| crystal | space group | case | method | result | observed |
|---|---|---|---|---|---|
| Be3GeS5 | C2221 | - | r²SCAN | volumetric mass density 2.86 g/cm³; E_compound − E_competing phases 35 meV per atom; E_coh 4.25 eV per atom | - |
| cubic ZnNiGe | #216 | - | r²SCAN | volumetric mass density 7.47 g/cm³; E_compound − E_competing phases 49 meV per atom; E_coh 3.50 eV per atom; density of states at the Fermi energy 0.42 per eV per atom | - |
| cubic TaHf3N4 | #221 | - | r²SCAN | volumetric mass density 14.15 g/cm³; E_compound − E_competing phases 130 meV per atom; E_coh 7.42 eV per atom; density of states at the Fermi energy 0.33 per eV per atom | - |
| MoO3 | P2/c | - | r²SCAN | volumetric mass density 4.41 g/cm³; E_compound − E_competing phases -33 meV per atom; E_coh 5.61 eV per atom | MoO3 (orthorhombic, Pnma): density = 4.6 g/cm³; MoO3 (rhombic, Pnma): cohesive energy = 5.5367 eV per atom (0 K) |
| cubic AlY3C | #221 | - | r²SCAN | volumetric mass density 4.35 g/cm³; E_compound − E_competing phases -92 meV per atom; E_coh 5.25 eV per atom; density of states at the Fermi energy 0.09 per eV per atom | - |
| orthorhombic ordered Cs0.75K0.25Se | #71 | - | r2SCAN+rVV10 | volumetric mass density 3.76 g/cm³; E_compound − E_competing phases 76 meV per atom; E_coh 2.84 eV per atom | - |
| monoclinic TlGeTe2 | #14 | - | r2SCAN+rVV10 | volumetric mass density 6.28 g/cm³; E_compound − E_competing phases 32 meV per atom; E_coh 3.03 eV per atom | - |
| HgBeTe2 | I-42d | - | r²SCAN | volumetric mass density 6.85 g/cm³; E_compound − E_competing phases 19 meV per atom; E_coh 2.51 eV per atom | - |
| hexagonal Al3AsS6 | #173 | - | r²SCAN | volumetric mass density 2.33 g/cm³; E_coh 4.08 eV per atom | - |
| hexagonal thallium(I) orthovanadate | #173 | - | r2SCAN+rVV10 | volumetric mass density 7.81 g/cm³; E_compound − E_competing phases -33 meV per atom; E_coh 4.61 eV per atom | - |
| zinc-blende cadmium sulphide | #216 | - | r2SCAN+rVV10 | volumetric mass density 4.79 g/cm³; E_compound − E_competing phases -393 meV per atom; E_coh 2.99 eV per atom | density = 4.82 g/cm³ (cubic); CdS (P63mc): cohesive energy = 538 kJ/mol (heats of formation) |
| tetragonal Mn9Zn7S16 | #81 | - | r²SCAN | volumetric mass density 3.70 g/cm³; E_compound − E_competing phases 11 meV per atom; E_coh 3.76 eV per atom | - |
| ScTeS | P-1 | - | r²SCAN | volumetric mass density 4.31 g/cm³; E_compound − E_competing phases 129 meV per atom; E_coh 4.58 eV per atom | - |
| RhIr3O8 | Cmmm | - | r²SCAN | volumetric mass density 10.59 g/cm³; E_compound − E_competing phases -3 meV per atom; E_coh 5.10 eV per atom; density of states at the Fermi energy 0.46 per eV per atom | - |
| tetragonal Mo8Ti | #139 | - | r²SCAN | volumetric mass density 9.62 g/cm³; E_coh 5.61 eV per atom; density of states at the Fermi energy 0.486 per eV per atom | - |
| trigonal NiMg4O5 | #164 | - | r2SCAN+U | volumetric mass density 4.22 g/cm³; E_compound − E_competing phases 11 meV per atom | - |
| rhombohedral W6BaBr3Cl11 | #146 | - | r²SCAN | volumetric mass density 4.80 g/cm³; E_compound − E_competing phases 13 meV per atom; E_coh 4.38 eV per atom | - |
| tetragonal Ge3O8As | #81 | - | r²SCAN | volumetric mass density 3.50 g/cm³; E_compound − E_competing phases 214 meV per atom; E_coh 4.53 eV per atom | - |
| PbSnGe2Te4 | Cm | - | r2SCAN+rVV10 | volumetric mass density 6.77 g/cm³; E_compound − E_competing phases 34 meV per atom; E_coh 3.28 eV per atom | - |
| Mg3N | R-3c | - | PBEsol | volumetric mass density 2.00 g/cm³; E_compound − E_competing phases 269 meV per atom; density of states at the Fermi energy 0.30 per eV per atom | - |
| trigonal Al6Pt2Pd | #164 | - | r²SCAN | volumetric mass density 7.09 g/cm³; E_compound − E_competing phases 16 meV per atom; E_coh 4.97 eV per atom; density of states at the Fermi energy 0.37 per eV per atom | - |
| FeN | F-43m | - | r²SCAN | volumetric mass density 5.30 g/cm³; E_compound − E_competing phases -106 meV per atom; E_coh 4.88 eV per atom | - |
| tetragonal MnCrSi4 | #123 | - | r²SCAN | volumetric mass density 5.24 g/cm³; E_compound − E_competing phases 17 meV per atom; E_coh 4.47 eV per atom; density of states at the Fermi energy 0.08 per eV per atom | - |
| monoclinic ordered MnGe0.25Si0.75 | #4 | - | r²SCAN | volumetric mass density 6.40 g/cm³; E_compound − E_competing phases 67 meV per atom; E_coh 4.10 eV per atom; density of states at the Fermi energy 0.29 per eV per atom | - |
| Al8Ti3N12 | P31m | - | r²SCAN | volumetric mass density 3.55 g/cm³; E_compound − E_competing phases 134 meV per atom; E_coh 5.88 eV per atom | - |
| AcTiO3 | Pm-3m | - | r²SCAN | volumetric mass density 8.40 g/cm³; E_compound − E_competing phases 5 meV per atom; E_coh 6.85 eV per atom; density of states at the Fermi energy 0.35 per eV per atom | - |
| hexagonal Zr4InN3 | #194 | - | r²SCAN | volumetric mass density 7.36 g/cm³; E_compound − E_competing phases -3 meV per atom; E_coh 6.53 eV per atom; density of states at the Fermi energy 0.25 per eV per atom | - |
| rhombohedral Gd3NdGe4O14 | #166 | - | r²SCAN | volumetric mass density 7.41 g/cm³; E_compound − E_competing phases 26 meV per atom | - |
| monoclinic ZrMnKF7 | #12 | - | r2SCAN+U+rVV10 | volumetric mass density 3.72 g/cm³; E_compound − E_competing phases 8 meV per atom | - |
| Zr8N5 | P-4m2 | - | r²SCAN | volumetric mass density 6.82 g/cm³; E_compound − E_competing phases 31 meV per atom; E_coh 6.86 eV per atom; density of states at the Fermi energy 0.44 per eV per atom | - |
| SnGeO4 | Cmmm | no spin | r2SCAN+U | volumetric mass density 6.62 g/cm³ | - |
| tetragonal BeAs | #139 | - | r²SCAN | volumetric mass density 3.88 g/cm³; E_compound − E_competing phases 125 meV per atom; E_coh 3.41 eV per atom; density of states at the Fermi energy 0.11 per eV per atom | - |